1. Co₃Ni₃S₂Sn₄Te₂ (space group Cm): LDA (remark: doubtful: it includes the strain energy of another functional's geometry) formation energy -0.3 eV per atom
2. Cd₃MgO₈Zn₄ (space group P3m1), Ni(Zn) (site 2 of 2), 25% Ni substitution: rSCAN net spin moment of the cell 2.074 μB, largest spin moment on one atom 1.543 μB
3. AlO₈ScTa₂ (space group Imm2), P(O) (site 1 of 4), substituted fraction x = 1/24: RPBE net spin moment of the cell 1 μB, largest spin moment on one atom 0.547 μB
4. rutile iridium dioxide, Al(Ir), substituted fraction x = 1/8: LDA (remark: doubtful: it includes the strain energy of another functional's geometry) substitution energy -5.6 eV
5. Hf3S3Te2Se (space group P31m), sheet, 2 layers: PBE (remark: doubtful) electron affinity 4.8 eV
6. lithium aluminum oxide (space group P4₁2₁2), neutral Alᵢ, 32-atom cell, chemical potentials of the pure elements: r2SCAN (remark: doubtful: it includes the strain energy of another functional's geometry) formation energy 5.0 eV
7. L12 trinickel silicide, (111) surface plane, t_film = 4.0 Å: PET-OMat-S (machine-learned potential) surface energy 1.8 J/m²
8. InN₃Sc₂ (space group P3̄m1): PBE theoretical smallest direct gap 2.115 eV
9. gallium antimonide (space group I4̄m2), (100) surface plane, t_film = 10.9 Å: r2SCAN+D3(BJ) (remark: doubtful: it includes the strain energy of another functional's geometry) surface energy 0.5 J/m²
10. Mg₃O₈Sn₂Zn (space group R3̄m): rigid-ion Morse (force field) shear modulus (Hill average) 49.19 GPa, Young's modulus (Hill average) 133.1 GPa, highest zone-centre vibration of the computed cell 833.0 cm⁻¹, energy of mixing from Zn2SnO4 and Mg2SnO4 in the Fd-3m structure 0.674 meV/atom, Poisson's ratio (Hill average) 0.353, longitudinal speed of sound in a polycrystal 6.452 km/s
11. GdNaSSe (space group R3m), (112̄0) surface plane, t_film = 6.1 Å: PBEsol magnetic moment 1.8 μB per atom
12. AlCdIn₃MgS₈ (space group R3m): LAK (remark: doubtful: it includes the strain energy of another functional's geometry) formation energy -1.1 eV per atom
13. CoOPtSe (space group R3m), (112̄0) surface plane, t_film = 7.7 Å: PBEsol work function 5.0 eV
14. ordered Si₀.₇₅Ge₀.₂₅O₂ (space group P3m1): rigid-ion Morse (force field) volume 18 Å³ per atom
15. Mo₄Ta (space group I4/m), (110) surface plane, t_film = 5.0 Å: LDA work function 4.2 eV
16. As₂Cd₂Sr (space group P3̄m1), (101̄1) surface plane, t_film = 10.2 Å: HSE06@PBE theoretical smallest direct gap 1.253 eV
17. ordered Mg₀.₄Zn₀.₆O (space group Imm2), Al(Zn) (site 2 of 2), substituted fraction x = 1/9: PBEsol theoretical widest gap near the Fermi level 1.545 eV, theoretical gap between filled and empty levels 0.000 eV; vs experiment: Mg0.4Zn0.6O (alloy, wurtzite, P63mc): optical gap 4.35 eV (film, 298 K, direct-gap plot, excitonic edge, barrier layer, optical transmittance)
18. sodium thioarsenate (space group P4̄2₁c), (001) surface plane, t_film = 7.2 Å: rev-vdW-DF2 theoretical smallest direct gap 2.082 eV
19. antimony oxysulfide (space group P4/nmm): PBE+D3(BJ) (remark: doubtful: the k-points may have missed a band edge, or a crossing of bands) theoretical smallest direct gap 0.400 eV
20. Na4Ag2SbAs (space group Amm2): PET-MAD-S 1.6 (machine-learned potential) bulk modulus 27 GPa
21. ordered Si₀.₃₇₅Ge₀.₆₂₅ (space group P1): optB86b-vdW volume 20 Å³ per atom
22. Ge₂PdPt (space group Pmn2₁), (010) surface plane, t_film = 5.7 Å: PBEsol density of states within about 0.2 eV of the Fermi level 0.522 states/eV per atom
23. zinc-blende aluminium phosphide, (110) surface plane, t_film = 3.9 Å: PBE theoretical smallest direct gap 2.430 eV; vs experiment: bulk AlP (F-43m): smallest direct gap 3.55 eV (300 K)
24. MgS₂SeZn₂ (space group I4̄m2): PBE elastic constant C13 50.36 GPa, elastic constant C33 82.16 GPa, elastic constant C44 34.65 GPa
25. Al2CS (space group R3m), (11-20) surface, 10.4 Å film: PBE mean distance to the nearest neighbour 2.016 Å, distance between the film's outermost nuclei 9.145 Å, shortest distance between two atoms 1.844 Å
26. AgAu₃Pd₂ (space group C2/m), (100) surface plane, t_film = 6.9 Å: LDA (remark: doubtful) density of states within about 0.2 eV of the Fermi level 0.443 states/eV per atom
27. CdHgSTe (space group Pmm2): PW91 (remark: doubtful) shear modulus (Hill average) 11.77 GPa, Young's modulus (Hill average) 32.24 GPa, Poisson's ratio (Hill average) 0.370
28. Ga7AlSbP2As5 (space group Pm): PET-MAD-S 1.6 (machine-learned potential) formation energy -0.4 eV per atom
29. TiB (space group Pnma), neutral B vacancy, 32-atom cell: PBEsol density of states within about 0.4 eV of the Fermi level 0.595 states/eV per atom
30. iron oxyfluoride (space group Pmn2₁): PBEsol lattice constant a 2.983 Å, lattice constant b 4.613 Å, lattice constant c 4.630 Å
31. copper(II) oxide (space group P4₂/mmc), neutral V(Cu), 32-atom supercell, Cu-rich conditions: PBE (remark: doubtful) formation energy 1.2 eV
32. HfO₈SnTi₂ (space group P3m1): MACE-MPA-0 (machine-learned potential) highest zone-centre vibration of the computed cell 932.4 cm⁻¹